Si(OEt)4 adsorbed on bare Al(111), 0.91 intact molecules per nm²; r2SCAN+rVV10; ΔΦ_ads -1.11 eV